{"formula": "amorphous InGaZnO4", "case": "O atom (bonded to 1 In, 1 Ga and 2 Zn; 2.98 Å from the defect) at interstitial H (charge -1; as H on metal; nearest metals Zn at 1.6 Å, In at 1.9 Å, Zn at 2.6 Å, Ga at 3.0 Å and In at 3.3 Å)", "xc": "HSE06 on r2SCAN geometries", "remark": "such values missed their lab check; a learned potential made the glass; usually not the lowest form at this charge", "C_Q(¹⁷O) [MHz]": 2.33}